Calculated properties

r2SCAN+D3(BJ) run on Mg5SeTe4 (I-4m2), on the lattice of Mg5STe4 finished: static dielectric constant = 7.0
rMS-RPBEl run on NbSi (Cmcm, no. 63) finished: volume = 15.3 Å³ per atom
PBEsol run on GaNi₂Si (P6₃/mmc, no. 194) finished: volume = 12.1 Å³ per atom
r2SCAN run on fluorite-type platinum dialuminide (Fm3̄m, no. 225), shear strain of +1.12% between the [001] and [110] directions finished: mean distance to the nearest neighbour = 2.552 Å, shortest distance from Al to its first shell of neighbours = 2.552 Å, longest distance from Al to its first shell of neighbours = 2.562 Å
LDA run on full-Heusler Ru₂SiTi finished: density of states within about 0.2 eV of the Fermi level = 0.039 states/eV per atom
TASK run on Br₄S₃SeZn₄ (P1, no. 1) finished: mean electron effective mass = 0.77 electron masses
HSE06 run on Ga₂LaMgNi₂ (P3̄m1, no. 164), at 6 gigapascals (remark: without LO-TO splitting) finished: highest zone-center phonon frequency = 330 cm⁻¹
PBEsol run on KP₂Pd₂ (I4/mmm, no. 139) (remark: without LO-TO splitting) finished: highest zone-center phonon frequency = 295 cm⁻¹
r2SCAN run on In₂Te (R3̄m, no. 166), at 2 gigapascals finished: calculated band gap = 0.00 eV
LDA (VWN) run on MgLaAlPb2 (P3m1) finished: calculated band gap = 0.00 eV
optB86b-vdW run on PdPtSe₄ (P2₁/c, no. 14) finished: calculated band gap = 0.27 eV
SOGGA run on As₂Ga₅P₂Sb (I4̄m2, no. 119) finished: mean electron effective mass = 0.06 electron masses